{"compound": "OsNbO4", "space_group": "P21/c", "method": "DFT-r2SCAN", "theoretical density [g/cm³]": 8.78, "signed distance to the hull of all other phases (positive above) [meV/atom]": 117, "cohesive energy (E_coh) [eV per atom]": 6.28}
{"compound": "GeSb2Po2Te2", "space_group": "R-3m", "method": "r2SCAN+rVV10", "theoretical density [g/cm³]": 7.37, "signed distance to the hull of all other phases (positive above) [meV/atom]": 14, "cohesive energy (E_coh) [eV per atom]": 2.84, "electronic DOS g(E_F) [per eV per atom]": 0.00}